compound & symmetry & theory & net magnetic moment μ [μB/atom] \\
\hline
Sr₂InAlO₅ & Pbcm, orthorhombic & DFT (r2SCAN) & 0.0 \\